Calculated properties

a Ga dangling bond (backed by three N) with added F near the interface of SiO2 on GaN(1-100), 0.6 Å into the GaN from interface 1 by HSE06 hybrid DFT (remark: one site in one model; shallow levels aren't counted; a lower structure may be missing) => stable charge across the gap of GaN 0.00 e
two-Si-coordinated N dangling bond with extra H near the interface of Si₃N₄ and the polar faces of GaN, N-face (0001̄) GaN/a-Si₃N₄ interface 2, 3.4 Å into the Si₃N₄ by HISS (remark: one site in one model; shallow levels aren't counted; a lower structure may be missing; a form with H as a separate proton is probably lower) => stable charge across the gap of GaN 0.00 e
Mg on Ga's site with added H near the interface of Al2O3 on GaN(0001), interface 1 (Al₂O₃ on Ga-polar GaN(0001)), 0.6 Å into the GaN by HSE06 hybrid DFT (remark: one site in one model; shallow levels aren't counted) => stable charge across the gap of GaN 0.00 e
an N dangling bond (backed by three Ga) with added H near the interface of HfO2 on GaN(0001), 1.2 Å into the GaN from interface 2, the N face, (000-1), of GaN against HfO2 by HSE06 hybrid DFT (remark: one site in one model; shallow levels aren't counted; a lower structure may be missing) => stable charge across the gap of GaN 0.00 e